Simulation summary

formula, space group, functional, result
ZrTaNi6, P-6m2, r2SCAN, electric field gradient Vzz at Zr -5.11 ×10²¹ V/m²; ηQ(Zr) 0.00; modulus of the zirconium nuclear quadrupole coupling e²Qq/h 21.8 MHz; frequency of the uppermost Zr NQR line 6.53 MHz; electric field gradient Vzz at Ta -12.5 ×10²¹ V/m²; ηQ(Ta) 0.00
C12H8N2O4Se, C2/c, r2SCAN+rVV10, electric field gradient Vzz at N -2.42 ×10²¹ V/m²; ηQ(N) 0.23; modulus of the nitrogen nuclear quadrupole coupling e²Qq/h 1.20 MHz; frequency of the uppermost N NQR line 0.967 MHz; electric field gradient Vzz at Se -52.2 ×10²¹ V/m²; ηQ(Se) 0.65
Na5YMo4O16, I41/a, r2SCAN, electric field gradient Vzz at Y -2.01 ×10²¹ V/m²; ηQ(Y) 0.00; electric field gradient Vzz at Mo -6.98 ×10²¹ V/m²; ηQ(Mo) 0.16; modulus of the molybdenum nuclear quadrupole coupling e²Qq/h 3.72 MHz; frequency of the uppermost Mo NQR line 1.11 MHz
Ni3VTe2S2, Cmm2, r2SCAN, electric field gradient Vzz at V 0.60 ×10²¹ V/m²; ηQ(V) 0.29; modulus of the vanadium nuclear quadrupole coupling e²Qq/h 0.749 MHz; frequency of the uppermost V NQR line 0.159 MHz; electric field gradient Vzz at Te -19.7 ×10²¹ V/m²; ηQ(Te) 0.56